Relaxed structures from a DFT study of Mo substituting for Al at the Σ5 (310)[001] symmetric tilt grain boundary in θ-CuAl2

They can include metastable forms and reference structures, such as a clean host or a free molecule. Learned potentials proposed many of the starting structures, and made any amorphous part.

A slab (Al111Cu56Mo), relaxed in r2SCAN with the first 28 atoms held:
168
Lattice="9.5995 0 0 -2.3999 9.4891 0 0 0 38.23" pbc="T T F"
Cu -1.171 4.779 16.171
Cu 1.175 4.779 16.171
Cu 3.628 4.779 16.171
Cu 5.974 4.779 16.171
Al 2.402 2.585 16.505
Al 7.201 2.585 16.505
Al 0.002 8.845 16.641
Al 4.801 8.845 16.641
Al 0.002 6.408 18.136
Al 4.801 6.408 18.136
Cu 1.198 1.093 18.152
Cu 3.605 1.093 18.152
Cu 5.998 1.093 18.152
Cu 8.405 1.093 18.152
Al 0.002 3.423 18.158
Al 4.801 3.423 18.158
Al 2.402 5.254 18.166
Al 7.201 5.254 18.166
Al 2.402 8.339 18.163
Al 7.201 8.339 18.163
Al 0.002 8.835 19.67
Al 4.801 8.835 19.67
Al 2.402 2.576 19.808
Al 7.201 2.576 19.808
Cu -1.171 4.767 20.154
Cu 1.176 4.767 20.154
Cu 3.628 4.767 20.154
Cu 5.975 4.767 20.154
Al 2.416 0.138 6.516
Al 7.215 0.148 6.515
Al -0.008 6.915 6.589
Al 4.793 6.92 6.588
Cu -1.187 4.747 6.792
Cu 3.614 4.748 6.793
Cu 1.193 4.752 6.792
Cu 5.993 4.753 6.791
Al 2.42 8.763 7.137
Al 7.215 8.764 7.137
Al 0.005 2.616 7.181
Al 4.806 2.618 7.183
Al 2.404 3.215 8.348
Al 7.204 3.215 8.348
Al 2.406 6.344 8.288
Al 7.207 6.345 8.287
Cu 1.213 0.98 8.625
Cu 3.603 0.978 8.626
Cu 6.012 0.98 8.628
Cu 8.403 0.978 8.628
Al 0.009 5.065 9.023
Al 4.809 5.066 9.023
Al 0.009 8.247 8.975
Al 4.808 8.249 8.974
Al 0.003 2.603 10.166
Al 4.802 2.603 10.166
Al 2.408 8.931 10.276
Al 7.208 8.931 10.274
Cu -1.194 6.699 10.547
Cu 1.213 6.699 10.548
Cu 3.607 6.699 10.547
Cu 6.013 6.699 10.547
Al 2.409 4.452 10.758
Al 7.208 4.452 10.758
Al 2.405 1.224 10.879
Al 7.205 1.226 10.88
Al 0.004 5.128 12.143
Al 4.804 5.128 12.141
Al 0.005 8.324 12.117
Al 4.805 8.326 12.116
Cu 1.204 2.885 12.399
Cu 3.6 2.886 12.403
Cu 6.004 2.886 12.399
Cu 8.4 2.886 12.403
Al 0.001 0.637 12.688
Al 4.801 0.637 12.689
Al 2.409 6.975 12.778
Al 7.209 6.977 12.778
Al 2.398 4.541 13.942
Al 7.199 4.541 13.942
Al 2.401 1.35 14.065
Al 7.2 1.35 14.065
Cu -1.195 8.602 14.37
Cu 1.199 8.6 14.37
Cu 3.604 8.603 14.37
Cu 5.998 8.601 14.367
Al 0 6.339 14.54
Al 4.801 6.34 14.539
Al 0.002 3.156 14.627
Al 4.802 3.157 14.626
Al -0.003 0.769 15.908
Al 4.798 0.77 15.907
Al 2.401 6.985 15.893
Al 7.198 6.985 15.892
Al 0.003 0.747 20.401
Al 4.801 0.75 20.41
Al 2.402 6.977 20.434
Al 7.202 6.976 20.43
Al 0.005 3.135 21.667
Al 4.805 3.139 21.681
Al 0.003 6.323 21.791
Al 4.8 6.324 21.784
Cu -1.191 8.583 21.957
Cu 1.202 8.585 21.967
Cu 3.606 8.585 21.96
Cu 6.001 8.58 21.954
Al 2.409 1.326 22.243
Al 7.201 1.325 22.244
Al 2.404 4.531 22.378
Al 7.202 4.533 22.381
Al 0.006 0.617 23.63
Al 2.41 6.953 23.562
Al 7.216 6.961 23.562
Al 4.808 0.611 23.654
Cu 1.204 2.861 23.879
Cu 3.602 2.859 23.897
Cu 6.015 2.858 23.897
Cu 8.412 2.865 23.874
Al 0.014 5.12 24.18
Al 4.809 5.12 24.171
Al 0.01 8.308 24.227
Al 4.809 8.308 24.212
Al 7.225 1.214 25.449
Al 2.405 1.221 25.455
Al 2.392 4.455 25.484
Al 7.233 4.465 25.479
Cu -1.176 6.697 25.823
Cu 1.207 6.69 25.819
Cu 3.609 6.696 25.801
Cu 6.022 6.705 25.798
Al 0.013 2.574 26.109
Al 4.811 2.56 26.065
Al 2.402 8.92 26.093
Al 7.229 8.931 26.057
Al 4.82 5.074 27.246
Al 0.016 5.022 27.365
Al 0.014 8.175 27.544
Al 4.825 8.234 27.454
Cu 1.231 0.942 27.699
Cu 6.023 0.975 27.735
Cu 8.416 0.962 27.687
Cu 3.605 0.96 27.76
Al 2.285 3.23 27.839
Al 7.355 3.245 27.83
Al 2.368 6.373 28.055
Al 7.26 6.415 28.062
Al 4.825 2.853 28.74
Al 2.433 8.76 29.202
Al 7.21 8.824 29.238
Al 0.017 2.413 29.318
Cu 3.596 4.788 29.473
Cu 6.038 4.803 29.46
Cu 1.22 4.641 29.648
Cu 8.417 4.655 29.633
Al 4.827 6.952 29.875
Al 2.391 0.536 30.032
Al 7.259 0.601 30.002
Al 0.026 6.802 30.009
Mo 4.82 1.454 30.759
Al 2.55 3.019 31.1
Al 7.069 3.051 31.115
Al 7.118 6.12 31.288
Al 2.533 6.186 31.276
Cu 1.255 8.414 31.403
Cu 3.6 8.495 31.39
Cu -1.208 8.325 31.461
Cu 6.03 8.391 31.455
Al 0.045 1.032 31.719
Al 0.014 3.73 31.734
Al 4.806 4.289 31.702
